Simulation summary

Crystal & Space group & Method & Remark & net magnetization [Bohr magnetons per atom] \\
\hline
CaTiVCoCu & R-3m, No. 166 & r2SCAN meta-GGA & the magnetic order is undecided & 0.00 \\
Rb4NaGeO3(NH)(NH2) & P-1 & B3LYP & - & 0.00 \\
PtTiTe4 & P2/m, No. 10 & r2SCAN meta-GGA & the magnetic order is undecided & 0.02 \\
YMgAuO3 & P3m1, No. 156 & r2SCAN meta-GGA & - & 0.00 \\
AlB2-type chromium diboride & P6/mmm, No. 191 & DFT (PBEsol) & - & 0.00 \\
Co2Al2S5 & Pc, No. 7 & r2SCAN+rVV10 & - & 0.00 \\
Li2MnVO4F & Pnma & r2SCAN+U & - & 0.00 \\
Mg2WSe4 & C2/m, No. 12 & r2SCAN+rVV10 & - & 0.00 \\
Mg6Mo2O9 & P-1, No. 2 & r2SCAN+U & - & 0.00 \\
Pd2HfO5 & Pnma, No. 62 & r2SCAN meta-GGA & - & 0.00 \\
MgHf3Mo & P4/nmm, No. 129 & r2SCAN meta-GGA & - & 0.00 \\
V2AuGe & I4/mmm, No. 139 & r2SCAN meta-GGA & - & 0.00 \\
NiCoTe3 & I4_1/amd, No. 141 & r2SCAN+rVV10 & - & 0.00 \\
Ba2In2SnN4 & R-3m, No. 166 & r2SCAN meta-GGA & - & 0.00 \\
Al3C2 & R-3m, No. 166 & r2SCAN meta-GGA & - & 0.00 \\
Al2MoTe4 & C2/m, No. 12 & r2SCAN+rVV10 & - & 0.00 \\
SrBi2NiSe5 & Pnma, No. 62 & r2SCAN meta-GGA & - & 0.00 \\
W4CrFePtCu & P2_1/m, No. 11 & r2SCAN meta-GGA & - & 0.00 \\
ordered Sc0.8In0.2N & I4/mmm, No. 139 & r2SCAN meta-GGA & - & 0.00 \\
Ga5C & Aem2 & r2SCAN meta-GGA & - & 0.00 \\
Zr2TiBe3Si3 & P-62m, No. 189 & r2SCAN meta-GGA & - & 0.00 \\
Ru3Se5F2 & Pmma, No. 51 & r2SCAN+rVV10 & the magnetic order is undecided & 0.17 \\
Li3NbO3 & P3, No. 143 & r2SCAN meta-GGA & - & 0.00 \\
SrSnNbN3 & P2_1/c, No. 14 & r2SCAN+rVV10 & - & 0.00 \\
MoSbO4 & P-42_1m, No. 113 & HSE06 hybrid DFT & - & 0.00 \\
GeSe3S & P-1, No. 2 & r2SCAN+rVV10 & - & 0.00 \\
MnFe7 & Im-3m, No. 229 & r2SCAN meta-GGA & - & 2.78 \\
BeGeO3 & R-3c, No. 167 & r2SCAN meta-GGA & - & 0.00 \\
CuPt2ScO6 & Cmmm, No. 65 & r2SCAN meta-GGA & the magnetic order is undecided & 0.00 \\
Zn4SiN4 & Cmc2_1, No. 36 & r2SCAN meta-GGA & - & 0.00 \\
Ti2Ni4P3 & Pm, No. 6 & r2SCAN+rVV10 & - & 0.00 \\
Zn4HfN4 & I2_13, No. 199 & r2SCAN meta-GGA & - & 0.00 \\